Simulation summary

* disilicon dinitride oxide (#36), P-F pair (PSi–FO), defect charge 0, C1 point symmetry: RPBE at r²SCAN's lattice bond length r(F–Si) in the defect centre 1.599 angstrom